First-principles data

Compound & Symmetry & Functional & Remark & Magnetic moment [μB/atom] \\
\hline
TlTeI$_{3}$ & P2$_{1}$/c & HSE06 & - & 0.00 \\
Fe$_{7}$Rh & Im$\bar{3}$m & r2SCAN & - & 2.51 \\
Nb3Al3C & Fd-3m & r2SCAN & - & 0.00 \\
Ti$_{2}$S & Pnnm & PBEsol & - & 0.00 \\
Sn$_{3}$Se$_{2}$S$_{2}$ & C2/m & optB86b-vdW & - & 0.00 \\
Hg$_{2}$Mn$_{3}$O$_{8}$ & C2/m & r²SCAN+U & - & 0.00 \\
ZrTiTe$_{4}$ & P2/m & r²SCAN+rVV10 & - & 0.00 \\
Bi$_{2}$SiO$_{5}$ (bismuth metasilicate) & C2/c & HSE06 & - & 0.00 \\
K$_{2}$Au$_{7}$Cd$_{12}$ & P$\bar{6}$ & r2SCAN & - & 0.00 \\
Sb2Si2Te5 & P-3m1 & r²SCAN+D4 & - & 0.00 \\
Sr$_{2}$W$_{2}$N$_{5}$ & C2/m & HSE06 & - & 0.00 \\
Sn$_{2}$S$_{3}$ (tin sesquisulfide) & P$\bar{3}$m1 & optB86b-vdW & - & 0.00 \\
CuPtO$_{2}$ & Pmmm & r2SCAN & - & 0.00 \\
MnAl$_{2}$Si & P6$_{3}$/mmc & r2SCAN & - & 0.00 \\
PdZrF$_{6}$ & R$\bar{3}$ & r²SCANh & - & 0.00 \\
SrAg$_{2}$GeTe$_{4}$ & I222 & r2SCAN & - & 0.00 \\
KNa$_{2}$AsO$_{4}$ & I$\bar{4}$2m & r2SCAN & - & 0.00 \\
tetragonal scheelite BiVO4 & I41/a & r2SCAN & - & 0.00 \\
SrHfS$_{3}$ (strontium hafnium sulfide) & Pnma & HSE06+D3 & - & 0.00 \\
Ho$_{3}$Cu$_{4}$Ge$_{4}$ & Immm & r2SCAN & 4f moments left out & 0.00 \\
kyanite-type Al2GeO5 & P-1 & r2SCAN & - & 0.00 \\
Tb$_{2}$S$_{3}$ (terbium(III) sulfide) & Pnma & HSE06+D3 & 4f moments left out & 0.00 \\
Sc2O3 & R-3c & HSE06 & - & 0.00 \\
SrB$_{4}$O$_{7}$ (strontium tetraborate) & Pmn2$_{1}$ & r²SCAN0 & - & 0.00 \\
Pd3Bi2 & Ibam & r2SCAN & - & 0.00 \\
cubic vanadium nitride & - & r2SCAN & - & 0.00 \\
WRh$_{3}$ & P6$_{3}$/mmc & r2SCAN & - & 0.00 \\
LaY$_{3}$S$_{6}$ & P2$_{1}$/m & r²SCAN+rVV10 & - & 0.00 \\
Ca4Sb2Te & I-42d & r2SCAN & - & 0.00 \\
Fe$_{3}$Sn$_{4}$ & C2/m & r2SCAN & - & 0.00 \\
Lu$_{2}$S$_{3}$ (lutetium sulfide) & R$\bar{3}$c & HSE06 & - & 0.00 \\
Tl$_{2}$Mn$_{3}$F$_{8}$ & C2/m & r²SCAN+U & the magnetic order is undecided & 1.15 \\